First-principles data

Ru (P63/mmc), freestanding 0.68-nm-thick (11-20)-oriented thin film, 5 atomic layers, with 5 Cl atoms/nm² adsorbed in an ordered layer on the top face
functional: r2SCAN
remark: magnetic here, unlike the bulk, perhaps spuriously; functionals differ widely on its moments
maximum atomic magnetic moment: 1.04 μ_B
minimum atomic magnetic moment m_min (negative when opposite to the largest moment): -0.91 μ_B
net total of the atom-resolved magnetic moments (11-atom cell): 0.34 μ_B

Al3Ir (P63/mmc), freestanding 0.77-nm-thick (0001)-oriented thin film, 6 atomic layers, both faces Al-terminated and cut 1.32 Å above the next Al/Ir layer
functional: PBEsol on rescaled r2SCAN geometries
maximum atomic magnetic moment: 0.09 μ_B
minimum atomic magnetic moment m_min (negative when opposite to the largest moment): -0.09 μ_B
net total of the atom-resolved magnetic moments (8-atom cell): 0.00 μ_B